First-principles data

bare (111) face of copper, inhibitor layer of trimethoxy(propyl)silane (bound by Si(nPr)(OMe)3 → SiC6H15O3* + ½ H2), 1.48 nm² cell / RPBE//r2SCAN+rVV10 (remark: r2SCAN+rVV10 missed its lab check on layers' densities and losses; the full layer is bonded otherwise than a lone molecule; the full layer is unfavourable at 200 °C and 100 Pa; this layer may not form) / reaction energy per added molecule (from 1.3 to 2 per nm²): 2.82 eV / reaction energy per added molecule (from 2 to 2.7 per nm²): 4.76 eV